According to HSE06+SOC, holes in Ca4SnS5 in I4 has a Seebeck coefficient at 900 K (doping 1e+18 per cm³) of 672 μV/K, a Seebeck coefficient at 900 K (doping 1e+19 per cm³) of 474 μV/K, a Seebeck coefficient at 900 K (doping 1e+20 per cm³) of 274 μV/K and a Seebeck coefficient at 900 K (doping 1e+21 per cm³) of 61 μV/K.

According to HSE06+SOC, In$_{2}$BiTe$_{4}$ in P4/nnc, no. 126 has a undoped Seebeck coefficient (a, 600 K) of 778 μV/K, a undoped Seebeck coefficient (a, 900 K) of 538 μV/K, a undoped Seebeck coefficient (c, 600 K) of 503 μV/K and a undoped Seebeck coefficient (c, 900 K) of 364 μV/K.